Simulation summary

YFe (space group R-3m) / DFT (r2SCAN) / maximum local magnetic moment 2.37 μ_B / μ0M 0.41 T / abs(P(EF)) 28 % / energy of the lowest non-ferromagnetic order relative to the ferromagnetic state 26.9 meV per magnetic atom
Ba3LaMo3O12 (space group P-1) / r²SCAN+U / maximum local magnetic moment 1.59 μ_B / energy of the lowest non-ferromagnetic order relative to the ferromagnetic state -34 meV per magnetic atom
Fe2Rh3Si (space group P4/mmm) / DFT (r2SCAN) (remark: the magnetic order is undecided) / maximum local magnetic moment 3.37 μ_B / μ0M 1.22 T / abs(P(EF)) 44 % / energy of the lowest non-ferromagnetic order relative to the ferromagnetic state 0.0 meV per magnetic atom
FeRhAl2 (space group P4/mmm) / DFT (r2SCAN) / maximum local magnetic moment 2.14 μ_B / energy of the lowest non-ferromagnetic order relative to the ferromagnetic state -25 meV per magnetic atom
Sr16Ti9Tc7O48 (space group Fm-3m) / r²SCAN+U / maximum local magnetic moment 1.55 μ_B / μ0M 0.04 T / energy of the lowest non-ferromagnetic order relative to the ferromagnetic state -104 meV per magnetic atom
Hf12Zr3CrC16 (space group Im-3m) / DFT (r2SCAN) / maximum local magnetic moment 2.28 μ_B / μ0M 0.00 T / abs(P(EF)) 0.00 % / energy of the lowest non-ferromagnetic order relative to the ferromagnetic state -8 meV per magnetic atom
NaGaCr2O4 (space group I-42m) / r²SCAN+U / maximum local magnetic moment 2.95 μ_B / μ0M 0.00 T / energy of the lowest non-ferromagnetic order relative to the ferromagnetic state -138 meV per magnetic atom
Hf3Mn4Ni9 (space group P-3m1) / DFT (r2SCAN) (remark: the magnetic order is undecided) / maximum local magnetic moment 3.76 μ_B / μ0M 0.38 T / abs(P(EF)) 60 % / energy of the lowest non-ferromagnetic order relative to the ferromagnetic state -126 meV per magnetic atom
Ti2NbO5 (space group Pc) / r²SCAN+U / maximum local magnetic moment 0.65 μ_B / μ0M 0.00 T / energy of the lowest non-ferromagnetic order relative to the ferromagnetic state -5 meV per magnetic atom
Gd2RuO5 (space group C2) / DFT (r2SCAN) / maximum local magnetic moment 6.83 μ_B / μ0M 0.00 T
CrTiF8 (space group P21/c) / r²SCAN+U+rVV10 (remark: the magnetic order is undecided) / maximum local magnetic moment 1.55 μ_B / μ0M 0.19 T / energy of the lowest non-ferromagnetic order relative to the ferromagnetic state 0.0 meV per magnetic atom
LaCe2H6 (space group Immm) / DFT (r2SCAN) / maximum local magnetic moment 0.92 μ_B / μ0M 0.00 T / abs(P(EF)) 0.00 % / energy of the lowest non-ferromagnetic order relative to the ferromagnetic state -16 meV per magnetic atom
Sc2Mn3Ge (space group Ama2) / DFT (r2SCAN) / maximum local magnetic moment 3.48 μ_B / μ0M 0.00 T / abs(P(EF)) 0.00 % / energy of the lowest non-ferromagnetic order relative to the ferromagnetic state -68 meV per magnetic atom
ScMnNi4 (space group F-43m) / DFT (r2SCAN) / maximum local magnetic moment 4.04 μ_B / μ0M 0.86 T / abs(P(EF)) 71 % / energy of the lowest non-ferromagnetic order relative to the ferromagnetic state 31 meV per magnetic atom
WFeP (space group P-62m) / DFT (r2SCAN) / maximum local magnetic moment 1.40 μ_B / μ0M 0.00 T / abs(P(EF)) 0.00 % / energy of the lowest non-ferromagnetic order relative to the ferromagnetic state -18.4 meV per magnetic atom
NiSnSb2S6 (space group Pnnm) / r²SCAN+rVV10 / maximum local magnetic moment 1.34 μ_B / μ0M 0.00 T / energy of the lowest non-ferromagnetic order relative to the ferromagnetic state -16 meV per magnetic atom
HfFe7Co8 (space group Pm-3m) / DFT (r2SCAN) / maximum local magnetic moment 3.13 μ_B / μ0M 2.10 T / abs(P(EF)) 21 % / energy of the lowest non-ferromagnetic order relative to the ferromagnetic state 152 meV per magnetic atom
SrCu2Ni2F12 (space group Pn-3) / r²SCAN+U / maximum local magnetic moment 1.62 μ_B / μ0M 0.00 T / energy of the lowest non-ferromagnetic order relative to the ferromagnetic state -192 meV per magnetic atom
YCoMnO5 (space group P4/mmm) / r²SCAN+U / maximum local magnetic moment 2.91 μ_B / μ0M 0.34 T / abs(P(EF)) 100 % / energy of the lowest non-ferromagnetic order relative to the ferromagnetic state -153 meV per magnetic atom
Cs2NaLuAl2V8Si14O46 (space group P2) / r²SCAN+U+rVV10 / maximum local magnetic moment 1.52 μ_B / μ0M 0.00 T / energy of the lowest non-ferromagnetic order relative to the ferromagnetic state -31 meV per magnetic atom
ZrVZn (space group P4mm) / DFT (r2SCAN) / maximum local magnetic moment 1.56 μ_B / μ0M 0.00 T / abs(P(EF)) 0.00 %
LiPb5MnTa6S13 (space group R3m) / DFT (r2SCAN) (remark: the magnetic order is undecided) / maximum local magnetic moment 3.86 μ_B / μ0M 0.00 T / abs(P(EF)) 0.00 %
MnBe (space group Pm-3m) / DFT (r2SCAN) / maximum local magnetic moment 2.79 μ_B / μ0M 1.59 T / abs(P(EF)) 53 % / energy of the lowest non-ferromagnetic order relative to the ferromagnetic state 53 meV per magnetic atom
FeTiSnO6 (space group P2/m) / r²SCAN+U+rVV10 / maximum local magnetic moment 3.94 μ_B / μ0M 0.00 T / energy of the lowest non-ferromagnetic order relative to the ferromagnetic state -108 meV per magnetic atom